r²SCAN predicts that zinc-blende SnSi (temperature: 300) has a lattice thermal conductivity along the most conductive direction at room temperature (BTE, r2SCAN) of 83.07 W/(m K), a lattice contribution to the thermal conductivity at room temperature (directional average, single isotope per element, r2SCAN + BTE) of 108.39 W/(m K), a r2SCAN four-phonon scattering fraction for heat-carrying modes at room temperature of 17 %, a Λ at κ_cum/κ_L = 0.5 (r2SCAN phonon BTE, 300 K) of 760.7 nm, a κ_lat along the a axis at room temperature from the phonon Boltzmann equation in r2SCAN of 83.07 W/(m K) and a lattice thermal cond. κ_latt ∥ b (T = 300 K, r2SCAN, Boltzmann eq.) of 83.07 W/(m K).
Boltzmann equation in r²SCAN predicts that NaVMo2Se6 in P63/mcm (temperature: 300) has an average lattice thermal conductivity at room temperature (r2SCAN) of 6.6 W/(m K), a smallest principal value of the lattice thermal conductivity tensor at room temperature from the Boltzmann transport equation with r²SCAN of 0.47 W/(m K), a ratio of maximum to minimum directional lattice thermal conductivity at room temperature from the Boltzmann transport equation with the r2SCAN functional of 20.37, an average phonon linewidth-to-frequency ratio at room temperature from the Boltzmann transport equation with r2SCAN of 1.21 % and a proportion of κ_L due to wave-like phonon tunnelling at room temperature (Boltzmann equation, r2SCAN) of 2.20 %.
r²SCAN gives Tl2Pb2O3 in P21/c a rigidity modulus of 13 GPa and a tensile modulus of 33 GPa.
r²SCAN+rVV10 gives MgZrTe₂ in P6₃/mmc a rigidity modulus of 47 GPa and a tensile modulus of 116 GPa.